{"compound": "intermediate of the gas-phase ligand exchange Rh(C2H4)2(acac) + GeH4 → RhH(C2H4)2 + GeH3OC(CH3)(CHC(CH3)(O))", "system": "singlet, whose only reacting bonds are the old Rh-O and the new Rh-H; acac: acetylacetonate", "method": "ωB97X-D3(BJ)", "Ge-O bond distance (bond that forms during the reaction) [angstrom]": 2.93, "MBO of the Ge–O bond that forms in the reaction": 0.00}
{"compound": "third transition state (TS3) on the pathway in which HF₂⁻ attacks Ge(OH)₃-OGe(OH)₃ (a cluster representing GeO₂) in water and cleaves its Ge–O bond", "system": "6 further explicit waters, etchant at 1 mol/L, associative path; at this point: Ge-O breaks", "method": "B3LYP-D4/C-PCM", "remark": "the vibrations don't confirm a saddle", "Ge-O bond distance (bond to the leaving group) [angstrom]": 2.634, "magnitude of the imaginary wavenumber [cm⁻¹]": 17}
{"compound": "first TS for hydrolysing the Ge-O bond of the GeH(SiH₃)₂-OH cluster, a model of SiGe, in acid with H₃O⁺ in water", "system": "3 further explicit waters, etchant at 1 mol/L, associative path; at this point: Ge-O forms and H transfer", "method": "B3LYP-D4/C-PCM", "Ge-O bond distance (bond to the leaving group) [angstrom]": 1.944, "magnitude of the imaginary wavenumber [cm⁻¹]": 536, "d(Ge–O) of the forming bond [angstrom]": 2.674, "angle between the incoming and leaving groups at the reaction center [degrees]": 178}
{"compound": "the first transition state in the aqueous cleavage of the Ge-O bond of Ge(OH)3-OSiH3 (a cluster model of SiGe's oxide) by acid hydrolysis with H3O⁺", "system": "6 further explicit waters, etchant at 1 mol/L, associative path; at this point: Ge-O forms", "method": "B3LYP-D4/C-PCM", "Ge-O bond distance (bond to the leaving group) [angstrom]": 1.779, "magnitude of the imaginary wavenumber [cm⁻¹]": 76, "d(Ge–O) of the forming bond [angstrom]": 2.804, "angle between the incoming and leaving groups at the reaction center [degrees]": 169}
{"compound": "fourth transition state in the aqueous cleavage of the Ge-O bond of Ge(OH)3-OSiH3 (a cluster model of SiGe's oxide) by oxalic acid", "system": "3 further explicit waters, etchant at 1 mol/L, associative path; at this point: H transfer", "method": "B3LYP-D4/C-PCM", "Ge-O bond distance (bond to the leaving group) [angstrom]": 1.821, "magnitude of the imaginary wavenumber [cm⁻¹]": 469}